Calculated properties

intermetallic Mg3Cu2Ag3 (P-62m) | TPSS | density of states within about 0.2 eV of the Fermi energy: 0.326 states/eV per atom